First-principles data

Formula, Space group, System, Method, Remark, Result
NbAg3S2Te2, "C2, No. 5", -, HSE06, -, volume per atom 27.9 Å3/atom
Ga3Y6Mg2Si, "I4mm, No. 107", -, HSE06, -, calculated E_gap 0.00 eV
chalcopyrite InCuSe2, -, under uniaxial strain of +1.6% in the [110] direction, r2SCAN, -, strain energy Es 1.238 meV/atom; uniaxial stress (tension positive) 1.011 GPa
NbTaZr2Ge2, "Immm, No. 71", -, r2SCAN+SOC, -, D(E) averaged from about 0.4 eV below to about 0.4 eV above EF 0.488 states/eV per atom
Ir2Mo, "Cmcm, No. 63", -, PBEsol, without LO-TO splitting, highest optical phonon frequency at Γ 244 cm^-1
InCo, "Pm-3m, No. 221", -, LAK, -, calculated E_gap 0.00 eV
orthorhombic TaLaO4, -, -1.5% biaxial strain parallel to (100), DD-RSH-CAM, -, calculated smallest direct gap 6.124 eV
Cd2MgCl6, "C2/m, No. 12", -, TASK, -, orientationally averaged effective hole mass (harmonic average) 1.880 m_0